crystal	system	method	mean distance to the nearest neighbour [Å]	height between the outermost atoms [Å]	lattice constant a [Å]	lattice constant b [Å]	mean distance from the S site to its first shell of neighbours [Å]
Sb₂S₃ (antimony(III) sulfide)	2D sheet	PBEsol	2.510	4.956	3.807	10.74	2.754